We ran r²SCAN+rVV10 on Ca5Sr3Te8 (space group R-3m) and found that its √⟨u²⟩ per Cartesian component for Sr at 0 K is 0.045 Å, its √⟨u²⟩ per Cartesian component for Ca at 0 K is 0.055 Å and its √⟨u²⟩ per Cartesian component for Te at 0 K is 0.041 Å.
We ran r²SCAN on Dy5Ni2Sb (space group I4/mcm) and found that its √⟨u²⟩ per Cartesian component for Dy at 0 K is 0.039 Å, its √⟨u²⟩ per Cartesian component for Ni at 0 K is 0.051 Å and its √⟨u²⟩ per Cartesian component for Sb at 0 K is 0.038 Å.
When Al3MnZn2S8 (space group R-3m) is calculated with r²SCAN, the √⟨u²⟩ per Cartesian component for Zn at 0 K is 0.045 Å, the √⟨u²⟩ per Cartesian component for Mn at 0 K is 0.044 Å, the √⟨u²⟩ per Cartesian component for Al at 0 K is 0.053 Å and the √⟨u²⟩ per Cartesian component for S at 0 K is 0.049 Å.
When NiSn2F6 (space group P-3) is calculated with r²SCAN+U+rVV10, the √⟨u²⟩ per Cartesian component for Ni at 0 K is 0.045 Å, the √⟨u²⟩ per Cartesian component for Sn at 0 K is 0.045 Å and the √⟨u²⟩ per Cartesian component for F at 0 K is 0.068 Å.
When NiGe2 (space group Cmce) is calculated with r²SCAN, the √⟨u²⟩ per Cartesian component for Ni at 0 K is 0.044 Å and the √⟨u²⟩ per Cartesian component for Ge at 0 K is 0.042 Å.
When NiGa2GeO6 (space group C2/c) is calculated with r²SCAN+U, the √⟨u²⟩ per Cartesian component for Ni at 0 K is 0.038 Å, the √⟨u²⟩ per Cartesian component for Ga at 0 K is 0.036 Å, the √⟨u²⟩ per Cartesian component for Ge at 0 K is 0.033 Å and the √⟨u²⟩ per Cartesian component for O at 0 K is 0.052 Å.
When CuK5PoO2 (space group P4/mmm) is calculated with r²SCAN+rVV10, the √⟨u²⟩ per Cartesian component for K at 0 K is 0.065 Å, the √⟨u²⟩ per Cartesian component for Cu at 0 K is 0.049 Å, the √⟨u²⟩ per Cartesian component for Po at 0 K is 0.041 Å and the √⟨u²⟩ per Cartesian component for O at 0 K is 0.068 Å.
When Hf3Ge (space group P4_2/n) is calculated with r²SCAN, the √⟨u²⟩ per Cartesian component for Hf at 0 K is 0.031 Å and the √⟨u²⟩ per Cartesian component for Ge at 0 K is 0.037 Å.
When B3 ZnO is calculated with r²SCAN, the √⟨u²⟩ per Cartesian component for Zn at 0 K is 0.043 Å and the √⟨u²⟩ per Cartesian component for O at 0 K is 0.054 Å.
We ran r²SCAN on LaBa5O6 (space group C2/m) and found that its √⟨u²⟩ per Cartesian component for Ba at 0 K is 0.038 Å, its √⟨u²⟩ per Cartesian component for La at 0 K is 0.034 Å and its √⟨u²⟩ per Cartesian component for O at 0 K is 0.068 Å.
When ScAgBaSe3 (space group P2_1/m) is calculated with r²SCAN+rVV10, the √⟨u²⟩ per Cartesian component for Ag at 0 K is 0.047 Å, the √⟨u²⟩ per Cartesian component for Ba at 0 K is 0.041 Å, the √⟨u²⟩ per Cartesian component for Sc at 0 K is 0.049 Å and the √⟨u²⟩ per Cartesian component for Se at 0 K is 0.043 Å.
We ran r²SCAN on ScAgF4 (space group P2_1/c) and found that its √⟨u²⟩ per Cartesian component for Ag at 0 K is 0.062 Å, its √⟨u²⟩ per Cartesian component for Sc at 0 K is 0.045 Å and its √⟨u²⟩ per Cartesian component for F at 0 K is 0.072 Å.